Simulation summary

orthorhombic Fe2PtNi in Pmmm was studied in PET-OMat-S (machine-learned potential), where its lowest Γ-point phonon frequency excluding acoustic modes (imaginary reported as negative) equals 135.2 cm⁻¹. Within PET-OMat-S (machine-learned potential), tetragonal ZrCoAuIn in P4mm is found to have a lowest Γ-point phonon frequency excluding acoustic modes (imaginary reported as negative) of 65.01 cm⁻¹.